Formula  System  Method  Remark  Result
the reaction NH3* → NH2* + H* on Rh(111) precovered with 11.9 O per nm²  1.01 nm² cell  optB88-vdW//rev-vdW-DF2  the same calculation in rev-vdW-DF2 missed its lab check on clean surfaces' barriers  energy barrier for the surface reaction from the adsorbed initial state 2.21 eV; E_TS − E(separately adsorbed products) 0.62 eV; transition-state energy referenced to the vapor-phase reactant 0.72 eV; transition-state destabilisation relative to the clean surface, both energies referenced to the gas (positive = less stable) 0.42 eV
reaction Ru(Me-amd)2(CO)2* → Ru(CH3NC(CH3)NCH2)(Me-amd)(CO)2* + H* on Ru(0001) precovered with 1.3 Me-amd per nm²  1.59 nm² cell, Me-amd: N,N'-dimethylacetamidinate  optB88-vdW//rev-vdW-DF2  the same calculation in rev-vdW-DF2 missed its lab check on clean surfaces' barriers; the search may have missed a lower arrangement of the layer  energy barrier for the surface reaction from the adsorbed initial state 0.51 eV; transition-state energy referenced to the vapor-phase reactant -3.88 eV
CH3OH* dissociation into CH3O* + H* on the Mo(110) surface at an acac coverage of 2.3 nm⁻²  1.75 nm² cell, acac: acetylacetonate  rev-vdW-DF2  this method missed its lab check on clean surfaces' barriers; the layer has a lower arrangement that the search missed; the barrier may be too high, as the path starts above the reactants' lowest state  energy barrier for the surface reaction from the adsorbed initial state 0.55 eV; E_TS − E(separately adsorbed products) 1.86 eV
CH2CHCHC* → CHCHCHC* + H*, Al/Cu-terminated η2-CuAl(001), axes b < c < a  -  r2SCAN+rVV10//rev-vdW-DF2  the same calculation in rev-vdW-DF2 missed its lab check  energy barrier for the surface reaction from the adsorbed initial state 1.05 eV
the reaction AlCpCl2* → AlCl2* + (Cp)* on Al/Ru-terminated RuAl(110)  -  rev-vdW-DF2  this method missed its lab check; an adsorbate's ring lies on the surface, and has nearly left its metal  energy barrier for the surface reaction from the adsorbed initial state 0.46 eV
decomposition of SiH4* to SiH3* + H* over silicon-terminated tetragonal MoSi2(112) with preadsorbed chlorine (4.8 atoms/nm²)  1.24 nm² cell  RPBE//rev-vdW-DF2  the saddle has no imaginary mode on a rigid slab; the reactant is unbound in this method, so this means little  energy barrier for the surface reaction from the adsorbed initial state 0.69 eV
AlH(CH3)2* → Al(CH3)2* + H* over Al/Ni-terminated NiAl(110) carrying 2.4 dmap/nm²  1.64 nm² cell, dmap: 1-dimethylamino-2-propoxide  optB88-vdW//rev-vdW-DF2  the same calculation in rev-vdW-DF2 missed its lab check on clean surfaces' barriers; the layer rearranges into a higher form than its reference, and a lower one may exist; an adsorbed state may be short-lived; the layer has a lower arrangement that the search missed; only an estimate, as no saddle converged; the top lies below the separated reactants or products  energy barrier for the surface reaction from the adsorbed initial state -0.05 eV
hydrogen transfer to the surface (SiH4* → SiH3* + H*) on Si-terminated Mo3Si(110) with an initial Si adatom density of 17.7 nm⁻²  1.35 nm² cell  r2SCAN+rVV10//rev-vdW-DF2  the same calculation in rev-vdW-DF2 missed its lab check on clean surfaces' barriers; the saddle has no imaginary mode on a rigid slab; the search may have missed a lower arrangement of the layer  energy barrier for the surface reaction from the adsorbed initial state 0.80 eV; transition-state energy referenced to the vapor-phase reactant 0.48 eV
reaction Ir(CH2CHCHCH2)(Cp)* → Ir(CH2CHCCH2)(Cp)* + H* on Ir(111) precovered with 5.6 CO per nm²  1.61 nm² cell  rev-vdW-DF2  this method missed its lab check on clean surfaces' barriers; the barrier may be too low, as DFT didn't follow the whole path; the saddle is mainly another motion than the bond's breaking  energy barrier for the surface reaction from the adsorbed initial state 0.32 eV; transition-state destabilisation relative to the clean surface, both energies referenced to the gas (positive = less stable) 0.04 eV
the reaction Ni(iPr-dad)2* → Ni(iPr-dad)* + iPr-dad* on Ni/Si-terminated NiSi(111) precovered with 2.6 Si per nm²  1.54 nm² cell, iPr-dad: 1,4-diisopropyl-1,4-diazabutadiene  RPBE//rev-vdW-DF2  the saddle has no imaginary mode on a rigid slab; the surface itself rearranges; DFT didn't follow the whole path; the reactant is unbound in this method, so this means little  energy barrier for the surface reaction from the adsorbed initial state 0.70 eV
dissociation of adsorbed TiF4 into TiF3* and F* on Al-terminated Al3Ti(110) bearing 5.7 C2H5 per nm²  1.4 nm² cell  RPBE//rev-vdW-DF2  the surface itself rearranges; the layer rearranges into a higher form than its reference, and a lower one may exist; an adsorbed state may be short-lived; the barrier may be too high, as the path starts above the reactants' lowest state; the saddle has no imaginary mode on a rigid slab; the reactant is unbound in this method, so this means little  energy barrier for the surface reaction from the adsorbed initial state 0.80 eV
SiH4(ads) → SiH3(ads) + H(ads) on acac-precovered (2.6 nm⁻²) Co/Si-terminated CoSi(100)  1.56 nm² cell, acac: acetylacetonate  rev-vdW-DF2  this method missed its lab check on clean surfaces' barriers; the barrier may be too high, as the path starts above the reactants' lowest state  energy barrier for the surface reaction from the adsorbed initial state 0.44 eV; E_TS − E(separately adsorbed products) 0.21 eV
bond scission in CHCHCHCHC* to give CHCHC* and C2H2* on ZrSi2(021) with Si termination (axis convention c < a < b)  -  r2SCAN+rVV10//rev-vdW-DF2  the same calculation in rev-vdW-DF2 missed its lab check  energy barrier for the surface reaction from the adsorbed initial state 0.74 eV
reaction Mo((CH3)3CNH)((CH3)3CN)(NH)* → Mo((CH3)3CNH)((CH3)3CN)N* + H* on Mo/N-terminated β-Mo2N(001)  -  RPBE//rev-vdW-DF2  -  energy barrier for the surface reaction from the adsorbed initial state 0.92 eV
I loss from adsorbed AlI3 to give AlI2* and I* on the Al/Co termination of CoAl(110) after preadsorption of 3.3 PF3/nm²  0.91 nm² cell  r2SCAN+rVV10//rev-vdW-DF2  the same calculation in rev-vdW-DF2 missed its lab check on clean surfaces' barriers; an adsorbed state may be short-lived; the layer rearranges into a higher form than its reference, and a lower one may exist; the slab's lower magnetic state isn't used  energy barrier for the surface reaction from the adsorbed initial state 0.20 eV
reaction Ni(CH2CHCH2)(Cp)* → Ni(CH2CHCH)(Cp)* + H* on Ni-terminated δ-Ni2Si(100) (axes b < a < c) precovered with 13.4 Si per nm²  1.05 nm² cell  RPBE//rev-vdW-DF2  the surface itself rearranges  energy barrier for the surface reaction from the adsorbed initial state 1.60 eV; transition-state energy referenced to the vapor-phase reactant 0.62 eV
reaction AlH(CH3)2* → AlH(CH3)* + CH3* on the Al/Sc termination of Al3Sc(111) precovered by Cp at 3.0 per nm²  2.03 nm² cell  rev-vdW-DF2  this method missed its lab check on clean surfaces' barriers; the surface itself rearranges; may include a further rebuilding of the surface  energy barrier for the surface reaction from the adsorbed initial state 0.69 eV; E_TS − E(separately adsorbed products) 0.94 eV; transition-state energy referenced to the vapor-phase reactant -0.59 eV
the reaction Ta(CH3)Cl2* → Ta(CH3)Cl* + Cl* on N-terminated ε-TaN(10-11)  -  RPBE//rev-vdW-DF2  -  energy barrier for the surface reaction from the adsorbed initial state 0.29 eV
H-transfer step from adsorbed CH3CHCHC to the Co(0001) surface, CH3CHCHC* → CH2CHCHC* + H*  -  optB88-vdW//rev-vdW-DF2  the same calculation in rev-vdW-DF2 missed its lab check  energy barrier for the surface reaction from the adsorbed initial state 0.48 eV
reaction Al(hfac)I* → AlI* + hfac* on Al/Cu-terminated θ-CuAl2(101)  hfac: hexafluoroacetylacetonate  r2SCAN+rVV10//rev-vdW-DF2  the same calculation in rev-vdW-DF2 missed its lab check; the surface itself rearranges  energy barrier for the surface reaction from the adsorbed initial state 1.45 eV
decomposition of Si2H6* to SiH3SiH2* + H* over silicon-terminated NiSi2(111) with preadsorbed chlorine (9.5 atoms/nm²)  1.15 nm² cell  optB88-vdW//rev-vdW-DF2  the same calculation in rev-vdW-DF2 missed its lab check on clean surfaces' barriers; the surface itself rearranges; the layer rearranges into a higher form than its reference, and a lower one may exist  energy barrier for the surface reaction from the adsorbed initial state 1.65 eV; E_TS − E(separately adsorbed products) 1.04 eV; transition-state energy referenced to the vapor-phase reactant 1.27 eV
surface reaction HCO* → CO* + H* on aluminum-terminated D023-ZrAl3(110)  -  rev-vdW-DF2  this method missed its lab check; the barrier may be too low, as DFT didn't follow the whole path  energy barrier for the surface reaction from the adsorbed initial state 1.15 eV
reaction HfCp(NH)* → Hf(Cp)* + NH* on Hf/N-terminated HfN(100)  -  rev-vdW-DF2  this method missed its lab check  energy barrier for the surface reaction from the adsorbed initial state 2.40 eV
the reaction CH3Br* → CH3* + Br* on Si/Ti-terminated C54-TiSi2(131) (axes a < b < c)  -  rev-vdW-DF2  this method missed its lab check  energy barrier for the surface reaction from the adsorbed initial state 0.51 eV; transition-state energy referenced to the vapor-phase reactant -0.48 eV
Pt(CH2CHCH2)2* ⟶ Pt(CH2CHCH2)(CH2CHCH)* + H* on a 15.8 nm⁻² Si-precovered, Si-terminated PtSi(011) surface (b < a < c)  1.58 nm² cell  RPBE//rev-vdW-DF2  the surface itself rearranges; the layer rearranges into a higher form than its reference, and a lower one may exist; the search may have missed a lower arrangement of the layer  energy barrier for the surface reaction from the adsorbed initial state 1.54 eV; transition-state energy referenced to the vapor-phase reactant -0.02 eV